DFT results

Within r²SCAN, YbPd4Pt (Cmmm) (remark: doubtful: the cell and its end members may not have kept one structure) is found to have an excess enthalpy over a mechanical mixture of P6/mmm YbPt5 and P6/mmm YbPd5 of -15.86 meV atom⁻¹.